Simulation summary

Task: estimate the PBEsol on HSE06 geometries result for the complex formed by F substituting for O and F substituting for O in theta-aluminium oxide (charge -1, spin 1/2, on the O site with 3 Al at a mean 1.83 Å and the O site with 3 Al at a mean 1.79 Å, about C1 symmetry, nucleus: O with 4 Al at 1.79 to 2.04 Å, 3.08 Å from the atom with the most spin).
Answer: isotropic hyperfine interaction with the oxygen-17 nucleus -59.3 MHz, anisotropic ¹⁷O hyperfine coupling constant b (A∥ = a + 2b) -4.96 MHz, ¹⁷O nuclear quadrupole coupling e²Qq/h -1.16 MHz and net unpaired spin inside the atomic Voronoi polyhedron 0.047 electrons

Task: estimate the DD-PBE0 on HSE06 geometries result for the complex formed by Lu substituting for Hf and Ta substituting for Hf in monoclinic hafnium dioxide (charge -1, spin 1/2, about C1 symmetry, nucleus: O with 1 Ta at 2.03 Å and 2 Hf at 2.07 to 2.12 Å, 2.03 Å from the atom with the most spin).
Answer: isotropic hyperfine interaction with the oxygen-17 nucleus 3.85 MHz, anisotropic ¹⁷O hyperfine coupling constant b (A∥ = a + 2b) -3.27 MHz, ¹⁷O nuclear quadrupole coupling e²Qq/h -1.63 MHz and net unpaired spin inside the atomic Voronoi polyhedron 0.035 electrons